First-principles data

Crystal	Symmetry	Theory	Remark	Result
TiAl(101) on Ta2C(01−12) (anti-CdI2 structure)	-	r2SCAN+rVV10	-	interface separation energy 3.50 J m⁻²; work of adhesion (limited to the metal's work of cohesion) 3.50 J m⁻²; contact angle θ 44.9 °; interface spacing 1.96 Å
film of VNi₃(112) on Cu(111)	-	r2SCAN+rVV10	-	work of separation per unit area 4.42 J m⁻²; shortest nearest-neighbor distance across the interface 2.49 Å; work function of VNi₃ minus that of Cu 0.0871 eV
Cu(111)/rock salt-structured NbN(001) interface	-	r2SCAN+rVV10	-	interface separation energy 2.08 J m⁻²; work of adhesion (limited to the metal's work of cohesion) 2.08 J m⁻²; contact angle θ 83.0 °; interface spacing 2.40 Å
film of AuSn₄(010) on ThNiSn(100)	-	r2SCAN+rVV10	-	shortest nearest-neighbor distance across the interface 2.67 Å; interface dipole (ID) 0.760 eV
GaAs(110)/K₂SiF₆(110) stack	-	r2SCAN+rVV10 with HSE06 band edges	-	valence band lineup (GaAs measured from K₂SiF₆) 5.98 eV; conduction band lineup (GaAs measured from K₂SiF₆) -2.91 eV
film of Ba₂Bi₂O₅(100) on GeSe(100)	-	r2SCAN+rVV10	-	work of separation per unit area 0.584 J m⁻²; shortest nearest-neighbor distance across the interface 1.84 Å; interface dipole (ID) -1.70 eV
film of NbAu₂(101̄0) on CaO(100), fit 2	-	r2SCAN+rVV10	this method failed a lab check: work of separation	work of separation per unit area 1.31 J m⁻²
InB₃O₆ (111̄)	C2	r²SCAN	-	surface formation energy 0.81 J m⁻²
Sr0.5Ca0.5TiO3/KTa0.5Sb0.5O3 on KTa0.5Sb0.5O3(001)	-	a dielectric-dependent hybrid with spin–orbit coupling	this method failed a lab check: barrier for electrons	conduction band lineup (KTa₀.₅Sb₀.₅O₃ measured from Sr₀.₅Ca₀.₅TiO₃) 0.682 eV
Pt(110)/tetragonal BaTiO₃(110), fit 2	-	r2SCAN+rVV10 with HSE06 band edges	this method failed a lab check: a barrier's change between two metals on one substrate	Ec − EF at the interface 0.732 eV; EF − Ev at the interface 2.55 eV
InGaSb₂(100) [zincblende (110)]/AgInS₂(101) stack	-	r2SCAN+rVV10 with HSE06 band edges	-	valence band lineup (InGaSb₂ measured from AgInS₂) 1.18 eV; conduction band lineup (InGaSb₂ measured from AgInS₂) -0.165 eV
a-ZrO₂ with a HfY overlayer	-	r²SCAN	a learned potential made the glass	Φm,vac (separated metal slab) 3.16 eV; work of separation W_sep without relaxation 4.39 J m⁻²
film of MgPd(110) on rhombohedral MoS₂(0001)	-	r2SCAN+rVV10	-	shortest nearest-neighbor distance across the interface 2.50 Å; interface dipole (ID) -0.600 eV
RbBr(110)/InP(110) stack	-	r2SCAN+rVV10 with HSE06 band edges	-	valence band lineup (RbBr measured from InP) -2.26 eV; conduction band lineup (RbBr measured from InP) 1.72 eV
Ba(110)/rock salt-structured CaO(110) interface	-	r2SCAN+rVV10	this method failed a lab check: a work of adhesion's change between two substrates	interface separation energy 1.23 J m⁻²; work of adhesion (limited to the metal's work of cohesion) 0.798 J m⁻²; contact angle θ 0 °
film of InS(010) on MgTe(101̄0)	-	r2SCAN+rVV10	-	work of separation per unit area 0.709 J m⁻²; shortest nearest-neighbor distance across the interface 2.47 Å; interface dipole (ID) 0.123 eV
MoSTe on MoTe2	-	r2SCAN+rVV10 with HSE06 band edges	-	conduction band lineup (MoSTe measured from MoTe₂) 0.413 eV
Im-3m Li(100) on Fd-3m HfW2(100)	-	r2SCAN+rVV10	-	work of separation per unit area 2.54 J m⁻²; shortest nearest-neighbor distance across the interface 2.76 Å; work function of Li minus that of HfW₂ -1.07 eV
film of Th₂N₂Te(102) on GaAs(100), fit 4	-	r2SCAN+rVV10	-	work of separation per unit area 0.821 J m⁻²; shortest nearest-neighbor distance across the interface 1.92 Å; interface dipole (ID) -1.57 eV
film of Cu₃TaSe₄(110) on ZnSe(110)	-	r2SCAN+rVV10	-	work of separation per unit area 0.659 J m⁻²; shortest nearest-neighbor distance across the interface 2.32 Å; interface dipole (ID) -0.187 eV
film of Pt(111) on Ta₃N₅(001), fit 2	-	r2SCAN+rVV10	this method failed a lab check: work of separation	work of separation per unit area 2.11 J m⁻²
Fm-3m YSe(100) on P63/mmc InGaO3(11-20)	-	r2SCAN+rVV10	this method failed a lab check: work of separation	work of separation per unit area 2.24 J m⁻²
film of Cu(110) on CsAu(110)	-	r2SCAN+rVV10	-	shortest nearest-neighbor distance across the interface 2.59 Å; interface dipole (ID) 2.13 eV
film of Nb₄N₅(001) on cubic GeTe(100)	-	r2SCAN+rVV10	-	shortest nearest-neighbor distance across the interface 2.96 Å; interface dipole (ID) -0.994 eV
Cd(0001) on Al2O3(01−12) (corundum structure)	-	r2SCAN+rVV10	this method failed a lab check: a work of adhesion's change between two substrates	interface separation energy 0.670 J m⁻²; work of adhesion (limited to the metal's work of cohesion) 0.669 J m⁻²; contact angle θ 62.9 °
CaCrO₄(101)/WSe₂(0001) stack	-	r2SCAN+rVV10 with HSE06 band edges	-	valence band lineup (CaCrO₄ measured from WSe₂) -1.70 eV; conduction band lineup (CaCrO₄ measured from WSe₂) 0.440 eV
Cu host with As solute	-	r²SCAN	-	d(SFE)/dc -7.83 mJ/m² per at.%; solute-free stacking fault energy 51.1 mJ/m²; misfit volume ΔV 5.12 Å^3
InGaAs (56.25% In)/InAlAs (62.5% In) heterostructure on a (001) InP substrate	-	HSE06 with spin–orbit coupling	-	conduction band lineup (In₀.₆₂₅Al₀.₃₇₅As measured from In₀.₅₆₂₅Ga₀.₄₃₇₅As) 0.374 eV; valence band lineup (In₀.₅₆₂₅Ga₀.₄₃₇₅As measured from In₀.₆₂₅Al₀.₃₇₅As) 0.174 eV; calculated band gap Eg of In₀.₅₆₂₅Ga₀.₄₃₇₅As 0.601 eV; calculated band gap Eg of In₀.₆₂₅Al₀.₃₇₅As 1.15 eV
Pm-3m CsBr(100) on Pm-3m SrTiO3(100)	-	r2SCAN+rVV10	-	work of separation per unit area 0.264 J m⁻²; shortest nearest-neighbor distance across the interface 2.77 Å; interface dipole (ID) -0.0250 eV
Ni(001) on La2SiO5(−101) (X1 oxyorthosilicate structure)	-	r2SCAN+rVV10	this method failed a lab check: a work of adhesion's change between two substrates	interface separation energy 1.45 J m⁻²; work of adhesion (limited to the metal's work of cohesion) 1.45 J m⁻²; contact angle θ 120 °
film of Ti(0001) on Ba₄As₂O(101), fit 3	-	r2SCAN+rVV10	-	shortest nearest-neighbor distance across the interface 1.83 Å; interface dipole (ID) 2.97 eV
Fe on AlGaAs2(110)	-	r2SCAN with HSE06 band edges	this method failed a lab check: a barrier's change between two contacts on one III–V crystal; this method failed a lab check: a barrier's change between two nitrides or other such compounds on Si or Ge	Ec − EF at the interface 0.633 eV; EF − Ev at the interface 1.11 eV